Crystal; Space group; Case; Functional; Result
orthorhombic Ca3Nb3Ir6Al2Zn; F222; -; HSE06; DOS near E_F (about ±0.4 eV) 0.518 states/eV per atom
triclinic Ga2Al2N3As; P1; neutral Al-on-As antisite (next to 1 Al and 3 Ga), 32-atom host supercell; SCAN+rVV10; DOS near E_F (about ±0.4 eV) 0.103 states/eV per atom
orthorhombic CaIrPtSi2; Cmme; -; PBEsol; DOS near E_F (about ±0.4 eV) 0.367 states/eV per atom
rhombohedral BaAu2In; R-3m; -; vdW-DF-cx; DOS near E_F (about ±0.4 eV) 0.531 states/eV per atom
triclinic Sr3Zn8Ga3; P-1; -; HSE06; DOS near E_F (about ±0.4 eV) 0.344 states/eV per atom
tetragonal Ca2ZnNAs; P4/mmm; -; OFR2; DOS near E_F (about ±0.4 eV) 0.110 states/eV per atom
monoclinic ordered Ta0.5Nb2.5B4; C2; -; PBEsol; "DOS near E_F (about ±0.4 eV) 0.292 states/eV per atom; E_mix (ref. Ta3B4 and Nb3B4, both Immm) -4.088 meV per atom"
gamma-TiAl; P4/mmm; As substituting for Al, 1 in 16; r²SCAN; DOS near E_F (about ±0.4 eV) 0.754 states/eV per atom
orthorhombic RuPt4NiGe4; Amm2; neutral interstitial C atom, 30-atom host supercell; r2SCAN+rVV10; DOS near E_F (about ±0.4 eV) 0.434 states/eV per atom
hexagonal Hf3Ti7Ga3Sb3; P-62m; substitutional As impurity at the Sb site, 1 of 6 replaced; HSE06; DOS near E_F (about ±0.4 eV) 0.444 states/eV per atom
ZrPt6Ag; P4/mmm; Zn substituting for Pt (next to 4 Ag and 8 Pt), 16.7% Zn; WC; DOS near E_F (about ±0.4 eV) 0.419 states/eV per atom
tetragonal ordered Ta0.8Nb0.2; I4/m; -; HSE12s; DOS near E_F (about ±0.4 eV) 1.130 states/eV per atom